| formula | space group | case | functional | remark | result |
|---|---|---|---|---|---|
| thermal ALD of W on W(110) from WH2Cp2, then CH3CH2I, then H2 | - | doses: 10 Pa for 2 s then 100 Pa for 10 s then 100 Pa for 10 s, with 5 s purges | a mean-field microkinetic model on r2SCAN+rVV10//rev-vdW-DF2 (worse than guessing on published processes) | this model missed its lab check; the precursor already loosens a ligand as it lands; the model has no sink for the precursor's carbon, so any that stays limits growth; no growth of W, with solid WC favoured; that may be false, as this functional puts deposition too far uphill | net areal density of W atoms added per cycle at 300 °C 0.00 atoms/nm²; net areal density of W atoms added per cycle at 400 °C 0.00 atoms/nm² |
| ferroelectric LN | - | Re_Nb | r2SCAN | - | nearest-neighbor Re-O distance (charge state +2) 1.78 Å; rhenium displacement from the lattice site in the +2 charge state 0.07 Å; nearest-neighbor Re-O distance (charge state +1) 1.78 Å; rhenium displacement from the lattice site in the +1 charge state 0.07 Å; nearest-neighbor Re-O distance (charge state 0) 1.88 Å; rhenium displacement from the lattice site in the 0 charge state 0.09 Å |
| Ni | Fm-3m | B migration by the interstitial mechanism, ferromagnetic | PBEsol on rescaled RPBE geometries | the same calculation in RPBE missed its lab check on diffusivities | activation barrier for 3D migration neglecting zero-point vibrational energy 1.51 eV; 3D diffusion barrier with RPBE zero-point correction 1.47 eV |
| wurtzite gallium(III) nitride | P6₃mc | Ca_Ga-Fe_Ga pair, charge -1, spin 5/2, about Cs symmetry, nucleus: Ga with 4 N at 1.89 to 1.97 Å, 3.29 Å from the atom with the most spin, mean of 2 alike | r2SCAN on HSE06 geometries | - | e²qQ/h for ⁶⁹Ga -10.9 MHz; spin density integrated over the atom's Voronoi cell 0.009 electrons |
| hydroxylated anatase TiO₂(001) surface (4.7 terminal OH/nm²) | - | surface O atom (bonded to H and 2 Ti; 1.1 Å below the adsorbate-free surface's top heavy atom) beside intact adsorbed ClF3, surface coverage 0.78 nm⁻² | HSE06 ΔSCF on r2SCAN+rVV10 geometries | its lab check passed, but had no case like this; the real surface's full reconstruction is left out; partly dissociated, with a bond stretched by over 18% | O 1s binding energy (referenced to the vacuum level of the adsorbate-free surface, calibrated to one measured line) 537.39 eV; O 1s relative binding energy (substrate line set to zero) 1.63 eV |
| Ga₂O₃ in the amorphous state | - | Ga atom (neighbours O at 1.85, 1.87, 1.92, 2.01 and 2.04 Å; nearest metal Ga at 2.78 Å), quenched sample no. 6, free of defects | r2SCAN ΔSCF | not checked against measurements; a learned potential made the glass | ΔBE(Ga 2p) relative to the Ga mean in the defect-free film -0.30 eV |
| bare wurtzite ZnO(10-10) | - | reaction AlCl3 → AlCl2* + Cl* (dissociative adsorption), computational cell spanning 1.34 nm^2 | RPBE//r2SCAN+rVV10 | r2SCAN+rVV10 missed its lab check on barriers | forward barrier from the adsorbed state 0.19 eV; E_TS relative to the separated reactants -1.95 eV; energy barrier in the reverse direction 0.31 eV |
| SiHCl₃* → SiHCl₂* + Cl* on Si-terminated NiSi₂(111) with 8.7 Cl nm⁻² preadsorbed | - | periodic surface cell of 1.15 square nanometres | harmonic transition-state theory on rev-vdW-DF2 | this method missed its lab check on clean surfaces' barriers; the barrier may be too high, as the path starts above the reactants' lowest state; the surface itself rearranges; the layer rearranges into a higher form than its reference, and a lower one may exist | decadic logarithm of the reactive sticking coefficient at 300 °C in the absence of blocking by the layer -26.8 |